First-principles data

Task: estimate the optB86b-vdW result for 2H-SnS$_{2}$ (P$\bar{3}$m1) (+2% biaxial strain in the (0001) plane, other dimensions held).
Answer: harmonic average of the effective mass of holes over crystal directions 0.460 mₑ, energy difference ΔE with respect to the unstrained lattice 8.132 meV/atom and mean biaxial stress (tension positive) 2.841 GPa

Q: What does PW91 give for calcium copper selenide (CaCuSe$_{2}$) (P4/mmm)?
A: The calculated band-gap energy is 0.00 eV.